NaInGeO4 in I-4
functional: MACE-MPA-0 (machine-learned potential)
bulk modulus K: 48 GPa

Au2CdSiS3Te in Cm
functional: PET-MAD-S 1.6 (machine-learned potential)
bulk modulus K: 34 GPa

TaTi2Mo5 in I4/mmm
functional: PBEsol
bulk modulus K: 226 GPa

ZrRuAl in Cmcm
functional: PBEsol
bulk modulus K: 166 GPa

Ta2V3W in R-3m
functional: SevenNet-0 (machine-learned potential)
bulk modulus K: 234 GPa

KInO2 in P63/mmc
functional: PBEsol
bulk modulus K: 96 GPa

Pd4SiGe in Imma
functional: PET-OMat-S (machine-learned potential)
bulk modulus K: 153 GPa

Nb3Cu2 in I4/mmm
functional: SevenNet-l3i5 (machine-learned potential)
bulk modulus K: 173 GPa

Be3HgS4 in P-43m
functional: PET-OMAD-S (machine-learned potential)
bulk modulus K: 86 GPa

BeZnSn2As4 in I-42m
functional: PET-OMAD-S (machine-learned potential)
bulk modulus K: 61 GPa

Pd6Ge2Si in P-6
functional: MACE-MPA-0 (machine-learned potential)
bulk modulus K: 147 GPa

ordered CdS0.75Te0.25 in P-4m2
functional: Stillinger-Weber (force field)
bulk modulus K: 56 GPa

ordered Al0.8Ga0.2As in Imm2
functional: PBEsol
bulk modulus K: 72 GPa

TaW5Ti2 in I4/mmm
functional: PET-OMat-S (machine-learned potential)
bulk modulus K: 222 GPa

Sc3MgO in Pm-3m
functional: SevenNet-l3i5 (machine-learned potential)
bulk modulus K: 101 GPa

HfCdZn4 in P4/mmm
functional: PBEsol
bulk modulus K: 95 GPa

anatase (titanium dioxide)
functional: r2SCAN
bulk modulus K: 197 GPa
experimental value: bulk modulus = 190 GPa (anatase, 298 K, isothermal)

In2Ga5As7 in R3m
functional: PBEsol
bulk modulus K: 64 GPa

TlGaCl6 in R-3
functional: PET-MAD-S 1.6 (machine-learned potential)
bulk modulus K: 34 GPa

WRh6Sn in P4/mmm
functional: PBEsol
bulk modulus K: 264 GPa

ordered Al1.5Ga0.5CO in Fmm2
functional: PBEsol
bulk modulus K: 147 GPa

VTa2NbC4 in Cmmm
functional: PET-MAD-S 1.6 (machine-learned potential)
bulk modulus K: 246 GPa

Ti6PdPt in Pm-3
functional: EAM (force field)
bulk modulus K: 128 GPa

Sr4SbAs in P4/mmm
functional: PBEsol
bulk modulus K: 33 GPa

HfPtZn2 in Fm-3m
functional: PBEsol
bulk modulus K: 169 GPa

K2HfF4Br2 in C2/m
functional: PBEsol
bulk modulus K: 16 GPa

SrAg2S2 in P-3m1
functional: vdW-DF3-opt1
bulk modulus K: 66 GPa

ordered Na0.5Rb0.5BiO2 in C2
functional: SevenNet-0 (machine-learned potential)
bulk modulus K: 15 GPa

TaMoC2 in P-6
functional: PBEsol
bulk modulus K: 299 GPa

RbSbTe2 in R3m
functional: PBEsol
bulk modulus K: 28 GPa

NiLi7 in Fm-3m
functional: PET-OMat-S (machine-learned potential)
bulk modulus K: 27 GPa

Ca2Pt3Cu in R-3m
functional: HSE06
bulk modulus K: 120 GPa